Computed values

rhombohedral Bi₂Po₂Te (space group R3̄m, no. 166), temperature: 300, doping: 20; r2SCAN with spin-orbit coupling; inertial (conductivity) effective mass at 300 K with 10²⁰ electrons/cm³ 0.19 m_0; power factor S²σ at optimal electron doping at 300 K for a relaxation time of 10 fs 13.1 μW/(cm K²); best-axis power factor S²σ at optimal electron doping at 300 K for a relaxation time of 10 fs 17.3 μW/(cm K²); transport effective mass of holes for p = 10²⁰ cm⁻³ at 300 K 0.12 m_0; p-type power factor maximised over carrier concentration at 300 K for a 10 fs scattering time 33.6 μW/(cm K²); peak thermoelectric power factor (PF) for holes along the most favourable axis at 300 K with a constant relaxation time of 10 fs 37.4 μW/(cm K²)